Calculated properties

1. RaBaNi2O6 (radium barium nickel oxide) [P-6m2]: r²SCAN+U Debye-averaged speed of sound 2.18 km s⁻¹, longitudinal sound velocity along the fastest direction 6.19 km s⁻¹, lowest elastic wave velocity along any direction 1.15 km s⁻¹, Zac (polycrystalline) 31.2 MRayl, minimum lattice thermal conductivity at 300 K (Cahill model) 0.78 W/(m·K)
2. Ti2CH [P3m1]: DFT (r2SCAN) (remark: metallic, and in good metals electrons carry most of the heat) Debye-averaged speed of sound 5.43 km s⁻¹, longitudinal sound velocity along the fastest direction 9.39 km s⁻¹, lowest elastic wave velocity along any direction 3.89 km s⁻¹, Zac (polycrystalline) 37.5 MRayl, minimum lattice thermal conductivity at 300 K (Cahill model) 1.55 W/(m·K)
3. BaPbW2O8 (barium lead tungsten oxide) [I-4]: DFT (r2SCAN) Debye-averaged speed of sound 1.87 km s⁻¹, longitudinal sound velocity along the fastest direction 4.21 km s⁻¹, lowest elastic wave velocity along any direction 0.88 km s⁻¹, Zac (polycrystalline) 26.5 MRayl, minimum lattice thermal conductivity at 300 K (Cahill model) 0.58 W/(m·K)
4. LaIrS3 (lanthanum iridium sulfide) [Cmcm]: DFT (r2SCAN) Debye-averaged speed of sound 3.08 km s⁻¹, longitudinal sound velocity along the fastest direction 5.75 km s⁻¹, lowest elastic wave velocity along any direction 2.36 km s⁻¹, Zac (polycrystalline) 37.4 MRayl, minimum lattice thermal conductivity at 300 K (Cahill model) 0.75 W/(m·K)
5. intermetallic MgPdSn [F-43m]: DFT (r2SCAN) (remark: metallic, and in good metals electrons carry most of the heat) Debye-averaged speed of sound 2.38 km s⁻¹, longitudinal sound velocity along the fastest direction 4.38 km s⁻¹, lowest elastic wave velocity along any direction 2.09 km s⁻¹, Zac (polycrystalline) 29.0 MRayl, minimum lattice thermal conductivity at 300 K (Cahill model) 0.59 W/(m·K)
6. barium aluminum sulfide (BaAl2S4) [I422]: DFT (r2SCAN) Debye-averaged speed of sound 2.95 km s⁻¹, longitudinal sound velocity along the fastest direction 6.10 km s⁻¹, lowest elastic wave velocity along any direction 2.17 km s⁻¹, Zac (polycrystalline) 13.8 MRayl, minimum lattice thermal conductivity at 300 K (Cahill model) 0.60 W/(m·K)
7. LaPaN2Se [Amm2]: r²SCAN+rVV10 Debye-averaged speed of sound 2.60 km s⁻¹, longitudinal sound velocity along the fastest direction 5.42 km s⁻¹, lowest elastic wave velocity along any direction 1.49 km s⁻¹, Zac (polycrystalline) 35.1 MRayl, minimum lattice thermal conductivity at 300 K (Cahill model) 0.65 W/(m·K)